| formula | space group | functional | remark | result |
|---|---|---|---|---|
| ordered HgS0.5Se0.5 | P3m1, No. 156 | PBEsol | doubtful | C44 12.09 GPa; Poisson's ratio (Voigt–Reuss–Hill average) 0.382; aggregate compressional wave velocity V_P 3.067 km/s; S-wave velocity of the polycrystalline material 1.342 km/s; θ_D^el 149.9 K |
| ordered AlP0.8As0.2 | I-4, No. 82 | PET-OMat-S (machine-learned potential) | - | C44 58.20 GPa |